Computed values

AgCu2Al4 [R-3m]
functional: DFT (r2SCAN)
electronic DOS in a window of about ±0.4 eV centered on the Fermi energy: 0.274 states/eV per atom

Mo2V2S5Te3 [Cm], Sb substituting for Te (site 3 of 3), 1 in 6
functional: r2SCAN+D3(BJ)
electronic DOS in a window of about ±0.4 eV centered on the Fermi energy: 0.473 states/eV per atom

NbBSe [R3̄m, No. 166]
functional: DFT (LDA)
remark: doubtful
electronic DOS in a window of about ±0.4 eV centered on the Fermi energy: 0.202 states/eV per atom

Nb5Se4 [I4/m], Pt substituting for Nb (7-fold site), 1 in 15
functional: DFT-PBEsol
electronic DOS in a window of about ±0.4 eV centered on the Fermi energy: 0.500 states/eV per atom

Li₃BaTa₄O₁₂ [Im3̄, No. 204]
functional: DFT (LDA)
remark: doubtful: the average over energy may be far from the value at the Fermi level itself, and can even change the other way
electronic DOS in a window of about ±0.4 eV centered on the Fermi energy: 0.137 states/eV per atom

InAlGaNAs2 [P1]
functional: mBEEF
electronic DOS in a window of about ±0.4 eV centered on the Fermi energy: 0.062 states/eV per atom

In3GaP2Sb2 [R3m]
functional: AM05
electronic DOS in a window of about ±0.4 eV centered on the Fermi energy: 0.043 states/eV per atom

W4Ge3Si5 [Amm2], Al substituting for Si (next to 3 Ge, 2 Si and 5 W), 5% Al
functional: DFT-PBEsol
electronic DOS in a window of about ±0.4 eV centered on the Fermi energy: 0.208 states/eV per atom

Ta2W9Mo [I4/mmm]
functional: DFT (LDA)
electronic DOS in a window of about ±0.4 eV centered on the Fermi energy: 0.425 states/eV per atom

Sc4BiTe2Se [P2/m], W substituting for Bi, 1 in 4
functional: DFT-PBEsol
electronic DOS in a window of about ±0.4 eV centered on the Fermi energy: 0.584 states/eV per atom

RuNiCu₈Al₂ [P3m1, No. 156]
functional: HSE03
electronic DOS in a window of about ±0.4 eV centered on the Fermi energy: 0.388 states/eV per atom

TiCoSi [P31m, No. 157], substitutional rhenium impurity at the silicon site (ReSi) (next to 6 Co and 3 Ti), 1 in 9
functional: r2SCAN+rVV10+SOC
electronic DOS in a window of about ±0.4 eV centered on the Fermi energy: 0.731 states/eV per atom

Y₂IrRh₃Ge₄ [C222, No. 21], substitutional silicon impurity at the germanium site (SiGe) (next to 1 Ge and 4 Rh), 1 in 12
functional: HSE12s
electronic DOS in a window of about ±0.4 eV centered on the Fermi energy: 0.312 states/eV per atom

Sr₂RuNbO₆ [Fm3̄m, No. 225], substitutional iron impurity at the ruthenium site (FeRu), 1 in 4
functional: DFT-PBEsol
electronic DOS in a window of about ±0.4 eV centered on the Fermi energy: 0.372 states/eV per atom
electron spin polarization in an energy window around E_F: -32.42 %
net μ_spin per cell: 2.664 μB
max. atomic spin moment m_s: 0.878 μB

MgZrPtPd [F-43m], Cu substituting for Mg, 1 in 8
functional: HSEsol
electronic DOS in a window of about ±0.4 eV centered on the Fermi energy: 0.476 states/eV per atom

La₂AsSe [P4/mmm, No. 123], substitutional sulfur impurity at the selenium site (SSe), 1 in 8
functional: DFT (r2SCAN)
electronic DOS in a window of about ±0.4 eV centered on the Fermi energy: 0.379 states/eV per atom

gamma-Nb₄N₃ [I4/mmm, No. 139], substitutional cadmium impurity at the niobium site (CdNb) (5-fold site), 1 in 20
functional: optB86b-vdW
electronic DOS in a window of about ±0.4 eV centered on the Fermi energy: 0.410 states/eV per atom

Ti4V2C3N3 [P4mm], Fe substituting for V (next to 4 C and 2 N), 1 in 8
functional: DFT-PBEsol
electronic DOS in a window of about ±0.4 eV centered on the Fermi energy: 0.441 states/eV per atom
electron spin polarization in an energy window around E_F: 3.53 %
net μ_spin per cell: 2.365 μB
max. atomic spin moment m_s: 1.767 μB

CoNi₂Cu₃Al₆ [Cmmm, No. 65], neutral aluminum-on-copper antisite defect (AlCu) (next to 8 Al, 3 Cu and 3 Ni), 24-atom cell
functional: HISS
electronic DOS in a window of about ±0.4 eV centered on the Fermi energy: 0.127 states/eV per atom
electron spin polarization in an energy window around E_F: -12.58 %
net μ_spin per cell: 2.226 μB
max. atomic spin moment m_s: 1.425 μB

Co₇Ni₅ [Pmm2, No. 25]
functional: BEEF-vdW
electronic DOS in a window of about ±0.4 eV centered on the Fermi energy: 1.139 states/eV per atom
electron spin polarization in an energy window around E_F: -71.08 %
max. atomic spin moment m_s: 1.704 μB

CdCu₅As₂S₆Se₂ [P1, No. 1], close pair
functional: HISS
electronic DOS in a window of about ±0.4 eV centered on the Fermi energy: 0.165 states/eV per atom

Nb₃VGa₂C₂ [P3m1, No. 156]
functional: DFT-PBEsol
electronic DOS in a window of about ±0.4 eV centered on the Fermi energy: 0.451 states/eV per atom

La₂Cu₃MnGe₄ [P4̄m2, No. 115], neutral manganese-on-germanium antisite defect (MnGe) (site 1 of 3), 30-atom cell
functional: DFT-PBEsol
electronic DOS in a window of about ±0.4 eV centered on the Fermi energy: 0.486 states/eV per atom
electron spin polarization in an energy window around E_F: -10.30 %
net μ_spin per cell: 15.02 μB
max. atomic spin moment m_s: 3.639 μB

La₂Pt₃InSi₄ [C222, No. 21]
functional: SOGGA
electronic DOS in a window of about ±0.4 eV centered on the Fermi energy: 0.307 states/eV per atom